DFT results

* USb2O6 [C2/m]: r2SCAN+rVV10 (remark: without LO-TO splitting) highest optical phonon frequency at Γ 803 cm⁻¹
* Al3 Ti1 [No. 139]: DFT-r2SCAN λ 0.14, Σλ_ν/λ for the three lowest phonon branches (ν = 1–3) 8 %, SC transition temperature (Tc) 0.00 K, anisotropic superconducting transition temperature 0.00 K, electronic heat capacity coefficient renormalised by electron-phonon coupling 3.2 mJ/(K² mol of formula units), electronic density of states N(EF) for both spin directions 0.30 per eV per atom
* scheelite-type LuVO4 [I41/a], at 300 K: DFT-r2SCAN percentage ratio of third-order to harmonic forces under classical thermal sampling 14, 4ph percentage of the scattering rate of heat-carrying modes 3, coherences' conductivity κC as a percentage of total lattice thermal conductivity 6
* Nd1 O8 Rb1 W2 [No. 15]: DFT-r2SCAN average on-site harmonic force constant for rubidium 45 N/m, average on-site harmonic force constant for neodymium 205 N/m, average on-site harmonic force constant for tungsten 828 N/m, average on-site harmonic force constant for oxygen 255 N/m
* Ge1 Mg1 N2 [No. 122], p-type conduction: r2SCAN with spin–orbit coupling maximum PF/τ at 300 K 32 ×10¹⁰ W/(m K² s), maximum PF/τ at 600 K 64 ×10¹⁰ W/(m K² s), maximum PF/τ at 900 K 73 ×10¹⁰ W/(m K² s)
* Sr2Sn2AsP [P4mm]: PBEsol with spin–orbit coupling SC transition temperature (mu star = 0.10) 0.99 K, SC transition temperature (mu star = 0.16) 0.28 K
* Ge1 O6 Te1 Zn1 [No. 149]: DFT-r2SCAN frequency of the strongest IR mode 539 cm⁻¹, highest infrared intensity among the vibrational modes 1956 km/mol, combined IR intensity of all vibrational modes 5807 km/mol, largest ωLO among the polar modes 746 cm⁻¹
* O9 P2 V1 Zn2 [No. 108]: r2SCAN+U vib. free energy (50 K) 86 meV/atom, vib. free energy (100 K) 84 meV/atom, vib. free energy (200 K) 75 meV/atom, vib. free energy (298 K) 59 meV/atom, vib. free energy (600 K) -22 meV/atom, vib. free energy (1000 K) -182 meV/atom
* Bi1 Cu1 O1 Se1 [No. 129]: DFT-r2SCAN percentage change in lattice constant a for a volume change of 1% 0.24, linear strain along c (%) per 1% increase in volume 0.51
* Au1 In1 Se3 Sn1 [No. 63]: HSE06 with spin–orbit coupling intrinsic σ/τ along c at 300 K 1.4e-05 ×10¹⁸ per Ω m s, intrinsic σ/τ along c at 600 K 0.016 ×10¹⁸ per Ω m s, intrinsic σ/τ along c at 900 K 0.20 ×10¹⁸ per Ω m s
* F1 O2 Sb1 Sr1 [No. 11], at T = 300 K: DFT-r2SCAN lattice thermal conductivity 2.5 W/(m·K), κL (isotopically pure) 2.5 W/(m·K), κL at 100 nm grain size 1.9 W/(m·K), lattice thermal diffusivity (D_lat) 1.3 mm²/s, isochoric volumetric heat capacity 1.86 MJ/(m³ K), heat-capacity-weighted relative anharmonic linewidth (% of phonon frequency) 5.2
* YMgAl [P-62m]: DFT-r2SCAN highest phonon energy ħω_max 41 meV
* Pr2Br5 [P21/m]: r2SCAN+rVV10 and PBEsol largest ωLO among the polar modes 190 cm⁻¹
* In1 P3 Si1 [No. 62]: HSE06 with spin–orbit coupling 300 K thermoelectric power (TEP) without doping -151 μV/K, 600 K thermoelectric power (TEP) without doping -72 μV/K, 900 K thermoelectric power (TEP) without doping -39 μV/K
* Mg2 S1 Se1 [No. 115]: DFT-r2SCAN average on-site harmonic force constant for magnesium 104 N/m, average on-site harmonic force constant for selenium 118 N/m, average on-site harmonic force constant for sulfur 119 N/m
* Cu1 F1 Se1 Sr1 [No. 129], p-type conduction: r2SCAN with spin–orbit coupling 300 K Seebeck coefficient when doped to 1e+18 carriers per cubic centimeter 589 μV/K, 300 K Seebeck coefficient when doped to 1e+19 carriers per cubic centimeter 392 μV/K, 300 K Seebeck coefficient when doped to 1e+20 carriers per cubic centimeter 209 μV/K, 300 K Seebeck coefficient when doped to 1e+21 carriers per cubic centimeter 71 μV/K